First-principles data

With RPBE//rev-vdW-DF2, we obtain for the decomposition of surface-bound C₂H₅ to surface-bound CH₃CH and hydrogen adatom on Mo(110) (remark: not checked against measurements) a reaction energy (each species adsorbed separately) of -0.28 eV.
Calculations on the dissociation of adsorbed Ta(HBr)(NH₂) to adsorbed Ta(NH₂) and HBr on N-terminated ε-TaN(10-11) with rev-vdW-DF2 (remark: this method puts whole depositions too far uphill) yield a reaction energy (each species adsorbed separately) of -0.13 eV.
With optB88-vdW//rev-vdW-DF2, we obtain for the reaction CH3N(C)CH2CN(CH2)CH3* → CH3N(C)CH2CN(CH)CH3* + H* on Ni(111) (remark: not checked against measurements) a reaction energy (each species adsorbed separately) of 0.04 eV.
With r2SCAN+rVV10//rev-vdW-DF2, we obtain for the surface reaction TiCl₄_ads → TiCl₃_ads + Cl_ads on TiN(100), N/Ti termination (remark: this method puts whole depositions too far uphill) a reaction energy (each species adsorbed separately) of 0.88 eV.
Calculations on the reaction C6H13S* → C6H13* + S* at a full inhibitor layer of hexanethiol (bound by HexSH → C6H13S* + ½ H2; 5.7 per nm²) on clean Ru(0001) surface (supercell area of 1.57 nm²) with RPBE//r2SCAN+rVV10 (remark: r2SCAN+rVV10 missed its lab check on layers' densities and losses; the products may lie far above their lowest places) yield a reaction energy (to the adsorbed products) of 0.68 eV.
Calculations on the reaction O-H* + Hf(NMe2)4 → O-Hf(NMe2)3* + HNMe2 (Hf(NMe2)4 = tetrakis(dimethylamido)hafnium) at a full inhibitor layer of butanethiol (bound by BuSH → C4H9S* + H*; 0.7 per nm²) on amorphous SiO₂ after drying, with exposed, strained Si and a free OH coverage of 1.4 per nm² (supercell area of 1.45 nm²) with r2SCAN+rVV10 (remark: not checked against measurements; one patch of a glass that a learned potential made; the slab has a lower form) yield a reaction energy (from the separated reactants to the adsorbed products) of -2.26 eV and a reaction energy (from the separated reactants to the separated products) of -1.57 eV.
Calculations on cyclo[C(CH₂CH₃)CH₂CH₂CH₂CH₂]* ⟶ cyclo[C(CH₂CH₃)CH₂CH₂CH₂CH]* + H* on RuAl(100) with Al termination with r2SCAN+rVV10//rev-vdW-DF2 (remark: not checked against measurements) yield a reaction energy (each species adsorbed separately) of 0.45 eV.
Calculations on the reaction CH3CH* → CH2CH* + H* on Rh(211) with rev-vdW-DF2 (remark: not checked against measurements) yield a reaction energy (each species adsorbed separately) of -0.23 eV.
With r2SCAN+rVV10//rev-vdW-DF2, we obtain for the reaction Co(tmeda)Cl2* → Co(CH3N(CH2)CH2CH2N(CH3)CH3)Cl2* + H* on Al/Co-terminated CoAl(110) (tmeda: tetramethylethylenediamine) (remark: this method puts whole depositions too far uphill; the energy of spin polarization is rev-vdW-DF2's; may be off by tenths of an eV, from the treatment of spin; the slab's lower magnetic state isn't used) a reaction energy (each species adsorbed separately) of -0.84 eV.
Calculations on the reaction [C2H3O2]* + Mo(C6H6)2 → [C2H3O2]Mo(C6H6)* + C6H6 at a full inhibitor layer of acetic acid (bound by AcOH + NH2* → C2H3O2* + NH3; 4.3 per nm²), less one molecule per cell, on a-Si₃N₄ with 4.3 NH₂/nm² and 4.3 NH/nm² (supercell area of 1.16 nm²) with rev-vdW-DF2//r2SCAN+rVV10 (remark: not checked against measurements; a structure isn't fully relaxed; its edge-sharing tetrahedra may be unusually reactive; one patch of a glass that a learned potential made; the separated products may be too high; the slab has a lower form) yield a reaction energy (from the separated reactants to the separated products) of -0.10 eV.
With rev-vdW-DF2//r2SCAN+rVV10, we obtain for the reaction SiH3* + H* → SiH2* + H2(g) (elimination from an adsorbed fragment; the group's H leaves with the other site's H) at two neighbouring atoms of a step's edge (Si-SiH3 and Si-H) on 4H-SiC(000-1) with bilayer-height steps and H termination away from the reaction site (surface supercell of 2.62 nm²) (remark: not checked against measurements) a reaction energy (to the separated products) of 1.36 eV, a reaction energy (to the adsorbed products, before desorption) of 1.29 eV and a desorption energy of the gaseous product of 0.07 eV.
Calculations on the etch step *WF4 + *F → WF5(g) (the W is an adatom, and takes F from the terrace) on W(110) with 0.9×10¹⁴ F/cm² on its terrace (cell area 1.13 nm²) with r2SCAN+rVV10 (remark: not checked against measurements; the open-shell product is less sure) yield a reaction energy (to the separated products) of 4.92 eV, a desorption energy of the gaseous product of 4.24 eV and a desorption energy of the gaseous product (from its lowest adsorbed form found) of 4.32 eV.
Calculations on the elementary step CH₃NCCH₂* → CH₃NC* + CH₂* on Si-terminated RhSi(011) in the MnP structure (b < a < c setting) with r2SCAN+rVV10//rev-vdW-DF2 (remark: not checked against measurements) yield a reaction energy (each species adsorbed separately) of 1.03 eV.
Calculations on the reaction butanal → C4H7O* + H* (as an enolate) on amorphous Al₂O₃ with 7.2×10¹⁴ OH/cm² (supercell area of 1.11 nm²) with optB88-vdW//r2SCAN+rVV10 (remark: not checked against measurements; one patch of a glass that a learned potential made; the slab has a lower form) yield a reaction energy (from the separated reactants to the adsorbed products, with the surface annealed) of -0.36 eV.
Calculations on cyclo[CH₂CHCHCH₂CHCHCHCH]_ad + O_ad → cyclo[CH₂CHCHCHCHCHCHCH]_ad + OH_ad on the (111) surface of Cu with RPBE//rev-vdW-DF2 (remark: not checked against measurements) yield a reaction energy (each species adsorbed separately) of -0.59 eV.
Calculations on breakdown of CCHCHCHCCHO already adsorbed on iridium (211) into CCHCHCHC* and HCO* with r2SCAN+rVV10//rev-vdW-DF2 (remark: not checked against measurements) yield a reaction energy (each species adsorbed separately) of -0.70 eV.
With HSE06-D3(BJ)//r2SCAN+rVV10, we obtain for the reaction GaCl2* → GaCl* + Cl* (decomposition of an adsorbed fragment; the group's Cl moves to a surface Si atom that is three or more bonds from its site, and its Ga atom bonds to a surface Si atom that is two bonds from its site) at the two atoms of one dimer (Si-GaCl2 and Si-Cl) on clean Si(001)-(2×1) apart from the reaction site (surface supercell of 2.36 nm²) (remark: not checked against measurements; the reference surface isn't in its lowest form) a reaction energy (to the product, at the best site found) of -1.05 eV.
With r2SCAN+rVV10//rev-vdW-DF2, we obtain for CH₃NC(CH₃)NCH₂ loss from surface-bound Co(CH₃NC(CH₃)NCH₂), with both fragments remaining adsorbed, on Co/Si-terminated CoSi(100) (remark: this method puts whole depositions too far uphill; the energy of spin polarization is rev-vdW-DF2's; the slab's lower magnetic state isn't used) a reaction energy (each species adsorbed separately) of 0.40 eV.
Calculations on SiH₂F₂* → SiH₂F* + F* on the Si-terminated tetragonal MoSi₂(112) surface with optB88-vdW//rev-vdW-DF2 (remark: not checked against measurements) yield a reaction energy (each species adsorbed separately) of -0.88 eV.
Calculations on Co(CO)₃(ads) → Co(CO)₂(ads) + CO(ads) on CoSi₂(111) with Si termination with optB88-vdW//rev-vdW-DF2 (remark: this method puts whole depositions too far uphill) yield a reaction energy (each species adsorbed separately) of -0.84 eV.
With r2SCAN+rVV10//rev-vdW-DF2, we obtain for AlBrCl(ads) → AlCl(ads) + Br(ads) on Al-terminated Al₃Ti(110) (remark: this method puts whole depositions too far uphill) a reaction energy (each species adsorbed separately) of 0.31 eV.
With r2SCAN+rVV10, we obtain for the reaction HfCl4 → HfCl3* + Cl* at a full inhibitor layer of butanethiol (bound by BuSH + OH* → C4H9S* + H2O; 3.3 per nm²) on amorphous HfO2 with 6.7 OH per nm² (1.19 nm² cell) (remark: not checked against measurements; one patch of a glass that a learned potential made) a reaction energy (from the separated reactants to the adsorbed products) of -0.90 eV.
Calculations on the reaction SiH2Br* → SiH2* + Br* on Si-terminated ZrSi2(021) (axes c < a < b) with optB88-vdW//rev-vdW-DF2 (remark: not checked against measurements) yield a reaction energy (each species adsorbed separately) of -0.60 eV.
With r2SCAN+rVV10, we obtain for the reaction Si-Si + HCl → Si-Cl + H-Si of one molecule with one Si-Si bond in a-SiC:H (42 at.% H, Si₄₀C₄₄H₆₀) (search over bonds of this kind, lowest result) (remark: this method missed its lab check on reaction energies; the glass is a bond-switching model) a reaction energy (from the free gas and the empty glass, negative if favourable) of -0.97 eV.
Calculations on the reaction AlH2(N(CH3)3)* → AlH(N(CH3)3)* + H* on Al-terminated γ-TiAl(110) with r2SCAN+rVV10//rev-vdW-DF2 (remark: this method puts whole depositions too far uphill; the slab's lower magnetic state isn't used) yield a reaction energy (each species adsorbed separately) of -0.27 eV.
With r2SCAN+rVV10//rev-vdW-DF2, we obtain for CH₂C(CH₂)N(ads) → CH₂C(CH)N(ads) + H(ads) on Si-terminated TaSi₂(10-12) (remark: not checked against measurements) a reaction energy (each species adsorbed separately) of -0.03 eV.
With RPBE//rev-vdW-DF2, we obtain for the reaction SiH2Cl* → SiH2* + Cl* on Si/Ti-terminated C54-TiSi2(131) (axes a < b < c) (remark: not checked against measurements) a reaction energy (each species adsorbed separately) of -0.85 eV.